DFT results

- titanium vanadium tungsten carbide (Ti3VWC5) [R3m]: PBEsol (remark: doubtful: it includes the strain energy of another functional's geometry) formation energy -0.65 eV per atom
- Hf3TiO8 [P2/m]: PBEsol formation energy -3.49 eV per atom
- MoSSe, isolated sheet: PBE formation energy -0.79 eV per atom
- Au2AgIn intermetallic [Pmm2]: revTPSS (remark: doubtful: it includes the strain energy of another functional's geometry) formation energy -0.13 eV per atom